crystal, space group, system, theory, remark, result
monoclinic ScBiO₄, P2/c, (101) face, "HSE06, as a correction to r²SCAN+rVV10", about 1.3 eV less on a face of like energy, ionisation energy by HSE06 8.01 eV; electron affinity by HSE06 5.38 eV
orthorhombic Sn₂ZnO₅, Cmcm, -, r²SCANh, -, volume 13 Å³ per atom
cubic Zn₃HgS₄, P4̄3m, -, r²SCAN+rVV10, -, shear modulus 27 GPa; Young's modulus 72 GPa
ScHf2Sn, Cmcm, -, r²SCAN+rVV10, -, calculated band gap 0.0 eV
Nb5CuB2, I4/mcm, -, r2SCAN, -, volume 14 Å³ per atom
tetragonal HfBi₈Lu₇O₃₂, I4, (121) face, r2SCAN, -, surface energy 1.2 J/m²
orthorhombic NH₄SnI₃, Pnma, -, HSE06, -, calculated least direct gap 2.65 eV
orthorhombic SnCd₂As₄, Pnma, -, r2SCAN, -, bulk modulus 46 GPa